- one O atom on free-standing monolayer 1H-MoS2 with O in place of one S of the upper face: r²SCAN+rVV10 (remark: r2SCAN+rVV10 missed the one such barrier measured; bonds of the sheet break open; changing places with one of the sheet's atoms may be far easier) ΔE from the free atom to the saddle point for through-sheet diffusion 0.19 eV, energy relative to ½ O2 (at the transition state for passing through) 2.99 eV, energy relative to an adatom on the pristine sheet (at the transition state for passing through) 3.57 eV
- pristine free-standing h-BN monolayer with one N atom on its surface: r²SCAN+rVV10 (remark: r2SCAN+rVV10 missed the one such barrier measured; bonds of the sheet break open; changing places with one of the sheet's atoms may be far easier; changing places with one of the sheet's atoms is probably far easier) ΔE from the free atom to the saddle point for through-sheet diffusion 2.36 eV, energy relative to ½ N2 (at the transition state for passing through) 7.14 eV
- lone manganese atom on a free-standing one-layer 1T-HfSe₂ membrane with two Se vacancies, one in each face and as near each other as possible: rev-vdW-DF2 on r²SCAN+rVV10 geometries (remark: the same calculation in r2SCAN+rVV10 missed its lab check; the top is a crossing of two electronic states; the empty opening is metastable) energy at the top of the pass-through barrier, relative to the atom far from the sheet -1.77 eV, energy change from an adatom on the pristine sheet to the transition state for crossing the sheet 0.52 eV
- single bismuth atom on free-standing graphene with a divacancy whose 4 rim atoms alternate N, O, N, ...: rev-vdW-DF2 on r²SCAN+rVV10 geometries (remark: the same calculation in r2SCAN+rVV10 missed its lab check; may not be converged; the highest hop lies on one face, not in the crossing) energy at the top of the pass-through barrier, relative to the atom far from the sheet 0.81 eV, energy change from an adatom on the pristine sheet to the transition state for crossing the sheet 0.99 eV
- lone hafnium atom on a free-standing one-layer 1T-SnS₂ membrane with two S vacancies, one in each face and as near each other as possible: r²SCAN+rVV10 (remark: this method missed its lab check) energy at the top of the pass-through barrier, relative to the atom far from the sheet -6.15 eV, E_f of the penetration transition state (μ_Hf = bulk Hf) 0.54 eV, energy change from an adatom on the pristine sheet to the transition state for crossing the sheet 0.46 eV
- single Li adatom on free-standing pristine monolayer 1H-MoS₂ under 2% biaxial tensile strain: rev-vdW-DF2 on r²SCAN+rVV10 geometries (remark: the same calculation in r2SCAN+rVV10 missed its lab check; the saddle is unconfirmed) energy at the top of the pass-through barrier, relative to the atom far from the sheet 1.98 eV
- lone tungsten atom on a free-standing one-layer 1T-HfSe₂ membrane with two Se vacancies, one in each face and as near each other as possible: HSE06+rVV10 on r²SCAN+rVV10 geometries (remark: the same calculation in r2SCAN+rVV10 missed its lab check; may not be converged; includes a lasting relaxation of the sheet; the empty opening is metastable) energy at the top of the pass-through barrier, relative to the atom far from the sheet -4.06 eV, energy change from an adatom on the pristine sheet to the transition state for crossing the sheet -0.01 eV
- one Mg atom on free-standing monolayer 1H-NbS2 with one S vacancy in the upper face: rev-vdW-DF2 (remark: the same calculation in r2SCAN+rVV10 missed its lab check) energy at the top of the pass-through barrier, relative to the atom far from the sheet 0.20 eV, E_f of the penetration transition state (μ_Mg = bulk Mg) 1.57 eV, energy change from an adatom on the pristine sheet to the transition state for crossing the sheet 3.10 eV
- one chromium atom on free-standing graphene with a double vacancy whose 4 edge atoms are replaced by oxygen: RPBE on r²SCAN+rVV10 geometries (remark: the same calculation in r2SCAN+rVV10 missed its lab check; may not be converged) energy at the top of the pass-through barrier, relative to the atom far from the sheet 0.80 eV, energy change from an adatom on the pristine sheet to the transition state for crossing the sheet 0.75 eV
- pristine free-standing h-BN monolayer with one B atom on its surface: r²SCAN+rVV10 (remark: r2SCAN+rVV10 missed the one such barrier measured; bonds of the sheet break open; changing places with one of the sheet's atoms may be far easier) ΔE from the free atom to the saddle point for through-sheet diffusion 1.26 eV
- one zinc atom on an unsupported, defect-free monolayer of 1T-HfSe₂: RPBE on r²SCAN+rVV10 geometries (remark: the same calculation in r2SCAN+rVV10 missed its lab check; may not be converged) energy at the top of the pass-through barrier, relative to the atom far from the sheet 2.90 eV
- one Re atom on free-standing monolayer h-BN with a single B vacancy whose 3 rim atoms are replaced by O: rev-vdW-DF2 on r²SCAN+rVV10 geometries (remark: the same calculation in r2SCAN+rVV10 missed its lab check; the top is a crossing of two electronic states; a second code binds it more weakly) energy at the top of the pass-through barrier, relative to the atom far from the sheet 1.27 eV